First-principles data

Within r2SCAN+rVV10, polar orthorhombic (Pca21) ZrO2 with Sn on 6.25% of the cation sites ((111) growth plane, +2% biaxial strain, disorder represented by a single quasi-random Zr30Sn2O64 supercell) is found to have an effective coordination number (ECN) of Sn of 5.9, an average length of bonds to Sn of 2.090 Å, an effective coordination number (ECN) of Zr of 6.5, an average length of bonds to Zr of 2.150 Å, an effective coordination number (ECN) of O of 3.3 and an average length of bonds to O of 2.146 Å.